## ZnO (zinc monoxide), Na–Cu defect pair (Na_{Zn}–Cu_{Zn}), charge 0, spin 1, about Cs symmetry, nucleus: Zn with 4 O at 1.96 to 1.97 Å, 3.25 Å from the atom with the most spin, mean of 2 alike
DD-PBE0 on HSE06 geometries results
zinc-67 nuclear quadrupole coupling constant (NQCC): 6.86 MHz
atomic spin population (Voronoi partitioning): 0.005 electrons